Computed values

La4BiTe2S in P2/m; r2SCAN+rVV10; shortest La–S bond length: 3.00 Å; shortest La–Bi bond length: 3.19 Å; shortest La–Te bond length: 3.19 Å
ZrNb4Mn5 in P4/mmm; r²SCAN; J_s: 0.35 T; spin polarization at E_F: -9 %